First-principles data

Crystal  Symmetry  Theory  Enthalpy of formation [eV atom⁻¹]
WOs  Cmcm  PBE  0.18
ScOI  Pmmn  HSE06+D3  -2.75
Sc3RhO6  R3  r2SCAN+rVV10  -3.12
Cu3PtO4  P2/c  r²SCAN  -0.72
U3P2Te2  I213  PBE  -0.70
CsTaS3  P212121  PBEsol  -1.18
LiMn2Ti3O8  R3m  r²SCAN  -2.81
K3Be4As4  P-6m2  r²SCAN  -0.38
RbBaUTe3  C2/m  PBE  -1.13
BaRh2Zn2B  P4/mmm  r²SCAN  -0.48
CoAsTe  Pbca  r²SCAN  -0.22
Pd3TlH  Pm-3m  r²SCAN  -0.28
Fe4B6O13  I-42m  r2SCAN+U  -2.29
BaGe(BO3)2  R-3  PBE  -2.35
spinel ZnGa2O4  Fd-3m  r2SCANh  -2.04
Sc2TiIr5B2  P4/mbm  PBEsol  -0.90